Computed values

## Co7Ir in Fm-3m, No. 225
r2SCAN results
shortest Co–Co distance: 2.53 angstrom
distance between the nearest cobalt and iridium atoms: 2.53 angstrom

## CsPbAcSe3 in P21/m, No. 11
r2SCAN+rVV10 results
distance between the nearest lead and selenium atoms: 2.74 angstrom
distance between the nearest actinium and selenium atoms: 3.06 angstrom
distance between the nearest cesium and selenium atoms: 3.61 angstrom